Calculated properties

Within ωB97M-V//r²SCAN+rVV10, the reaction Ru(dmbd)(CO)3 → RuC9H10O3(NH2)* (in which the surface's Si-N bond parts, with what it took from the surface in brackets; Ru(dmbd)(CO)3 = tricarbonyl(2,3-dimethylbutadiene)ruthenium) at a full inhibitor layer of acetic acid (bound by AcOH + NH2* → C2H3O2* + NH3; 4.3 per nm²) on amorphous Si3N4 with 4.3×10¹⁴ cm⁻² NH2 and 4.3×10¹⁴ cm⁻² NH (A = 1.16 nm² per cell) (remark: not checked against measurements; its edge-sharing tetrahedra may be unusually reactive; one patch of a glass that a learned potential made; the slab has a lower form) is found to have an energy of the transition state with respect to the separated reactants of 0.97 eV, a transition-state energy relative to the adsorbed state of 1.76 eV, a change in transition-state energy due to the inhibitor (inhibited − uninhibited, most favorable site on each) of -0.10 eV and an E(adsorbed products) − E(separated reactants) of -0.52 eV.

The reaction MoCl5 → MoCl4* + Cl* at a full inhibitor layer of butylphosphonic acid (bound by BuPO3H2 → PC4H10O3* + ½ H2; 5.4 per nm²) on clean tungsten (110) surface (A = 1.48 nm² per cell) was studied in rev-vdW-DF2//r²SCAN+rVV10 (remark: not checked against measurements; an unconfirmed saddle), where its energy of the transition state with respect to the separated reactants equals -0.47 eV and its change in transition-state energy due to the inhibitor (inhibited − uninhibited, most favorable site on each) equals 5.67 eV.

Within r²SCAN+rVV10, the reaction O-H* + Hf(MeCp)2Me(OMe) → O-Hf(MeCp)2(OMe)* + CH4 (Hf(MeCp)2Me(OMe) = methoxo(methyl)bis(methylcyclopentadienyl)hafnium) at a full inhibitor layer of butylphosphonic acid (bound by BuPO3H2 + OH* → PC4H10O3* + H2O; 3.4 per nm²) on amorphous SiO2 with 4.1 OH per nm² (1.45 nm² cell) (remark: not checked against measurements; from a constrained structure, not a true saddle; one patch of a glass that a learned potential made; the slab has a lower form) is found to have an energy of the transition state with respect to the separated reactants of 3.72 eV, a transition-state energy relative to the adsorbed state of 4.73 eV and a change in transition-state energy due to the inhibitor (inhibited − uninhibited, most favorable site on each) of 4.45 eV.

The reaction [C6H5O]* + MoCl5 → Cl* + [C6H5O]MoCl4 at a full inhibitor layer of phenol (bound by phenol + OH* → C6H5O* + H2O; 3.6 per nm²), less one molecule per cell, on amorphous Al2O3 with 7.2×10¹⁴ OH/cm² (A = 1.11 nm² per cell) was studied in optB88-vdW//r²SCAN+rVV10 (remark: not checked against measurements; from a constrained structure, not a true saddle; one patch of a glass that a learned potential made; the products lie above the transition state; the slab has a lower form), where its energy of the transition state with respect to the separated reactants equals -0.47 eV.